DFT results

DD-PBE0 on HSE06 geometries predicts that interstitial H in cubic Y2O3 (Ia-3) (charge 0, spin 1/2, about C3 symmetry, nucleus: Y with 6 O at 2.25 to 2.33 Å, 4.2 Å from the atom with the most spin, mean of 3 alike) (remark: this charge is never the stable one) has a net spin within the atom's Voronoi cell of 0.000 electrons.
DD-PBE0 on HSE06 geometries gives a Wᵢ center in elemental silicon-I (charge +1, spin 1/2, about C3v symmetry, nucleus: Si with 4 Si at 2.34 to 2.35 Å, 4.84 Å from the atom with the most spin) (remark: sensitive to the k-mesh) a net spin within the atom's Voronoi cell of 0.049 electrons.
r2SCAN on HSE06 geometries gives a v_O center in ferroelectric orthorhombic hafnium dioxide (charge +1, spin 1/2, on the O site with 3 Hf at a mean 2.10 Å, about C1 symmetry, nucleus: O with 4 Hf at 2.09 to 2.34 Å, 4.49 Å from the atom with the most spin) (remark: the electron may be partly the host's own) a net spin within the atom's Voronoi cell of 0.064 electrons.
r2SCAN on HSE06 geometries gives a nearest-neighbor C_Si–Hᵢ pair in alpha-quartz silicon dioxide (charge 0, spin 1/2, about C1 symmetry, nucleus: Si with 4 O at 1.60 to 1.61 Å, 2.93 Å from the atom with the most spin) (remark: this charge is never the stable one) a net spin within the atom's Voronoi cell of 0.014 electrons.